Computed values

pristine (100) surface of TiN, tricarbonyl(cycloheptatriene)molybdenum adsorbed on a full inhibitor layer of 3-hexyne (bound by hexyne → C6H9* + ½ H2; 2.8 per nm²), less one molecule per cell,, slab cell with a surface area of 1.78 nm² by transition-state theory on rev-vdW-DF2//r2SCAN+rVV10 (remark: not checked against measurements; its electronic state is in doubt; with estimated vibrations) → Arrhenius desorption activation energy of the intact molecule at 250 °C 0.94 eV, log10[k_des,mol (s⁻¹)] at 150 °C 9.0, log10[k_des,mol (s⁻¹)] at 250 °C 11.2, log10[k_des,mol (s⁻¹)] at 350 °C 12.6